First-principles data

## CuPt-type GaAs0.5Sb0.5
PBEsol results
V/N: 26 Å³ per atom

## ZrTiO4 (space group Pc), +0.75% uniaxial strain along [100]
PET-MAD-S 1.6+D3(BJ) (machine-learned potential) results
V/N: 11 Å³ per atom